{"formula": "NaPu(SO4)2", "sg": "I-4", "xc": "DFT (r2SCAN)", "Pu spin moment magnitude (with SOC) [Bohr magnetons]": 4.38, "total spin magnetic moment with spin-orbit coupling [μB per formula unit]": 4.86}
{"formula": "RbLiWBr6", "sg": "C2/c", "xc": "r2SCAN+U+rVV10", "W spin moment magnitude (with SOC) [Bohr magnetons]": 1.38}
{"formula": "Fe4Pt5Al", "sg": "P4/mmm", "xc": "DFT (r2SCAN)", "Fe spin moment magnitude (with SOC) [Bohr magnetons]": 3.30, "total spin magnetic moment with spin-orbit coupling [μB per formula unit]": 14.36}
{"formula": "Ca6IrSb2", "sg": "P-62m", "xc": "r2SCAN+rVV10", "Ir spin moment magnitude (with SOC) [Bohr magnetons]": 0.25}
{"formula": "Li3CmSe3", "sg": "R-3", "xc": "DFT (r2SCAN)", "size of the spin moment μS per curium atom with spin-orbit interaction included [Bohr magnetons]": 6.58}
{"formula": "Mg2TaVO6", "sg": "R3", "xc": "r2SCAN+U", "V spin moment magnitude (with SOC) [Bohr magnetons]": 1.52}
{"formula": "W2FeNi6", "sg": "C2/m", "xc": "DFT (r2SCAN)", "Fe spin moment magnitude (with SOC) [Bohr magnetons]": 2.13}
{"formula": "CePuAl4", "sg": "F-43m", "xc": "DFT (r2SCAN)", "Ce spin moment magnitude (with SOC) [Bohr magnetons]": 0.84, "Pu spin moment magnitude (with SOC) [Bohr magnetons]": 5.02, "total spin magnetic moment with spin-orbit coupling [μB per formula unit]": 6.62}
{"formula": "Y3AlTe", "sg": "C2/m", "xc": "r2SCAN+rVV10", "Y spin moment magnitude (with SOC) [Bohr magnetons]": 0.10}
{"formula": "TlNp(SO4)2", "sg": "C2/m", "xc": "DFT (r2SCAN)", "Np spin moment magnitude (with SOC) [Bohr magnetons]": 3.40, "total spin magnetic moment with spin-orbit coupling [μB per formula unit]": 3.89}
{"formula": "Ba3IrO6", "sg": "Fm-3m", "xc": "DFT (r2SCAN)", "Ir spin moment magnitude (with SOC) [Bohr magnetons]": 1.12}
{"formula": "YTa2Fe3", "sg": "P4/mmm", "xc": "DFT (r2SCAN)", "Fe spin moment magnitude (with SOC) [Bohr magnetons]": 1.51, "total spin magnetic moment with spin-orbit coupling [μB per formula unit]": 1.17}
{"formula": "Li2Ag3OsO6", "sg": "C2/m", "xc": "DFT (r2SCAN)", "Os spin moment magnitude (with SOC) [Bohr magnetons]": 0.31}
{"formula": "LiAm2O3", "sg": "Immm", "xc": "DFT (r2SCAN)", "Am spin moment magnitude (with SOC) [Bohr magnetons]": 5.55, "total spin magnetic moment with spin-orbit coupling [μB per formula unit]": 12.68}
{"formula": "Sr3RhCmO6", "sg": "R-3c", "xc": "DFT (r2SCAN)", "size of the spin moment μS per curium atom with spin-orbit interaction included [Bohr magnetons]": 6.14}
{"formula": "Pb2PtPuO6", "sg": "C2/m", "xc": "DFT (r2SCAN)", "Pu spin moment magnitude (with SOC) [Bohr magnetons]": 1.85}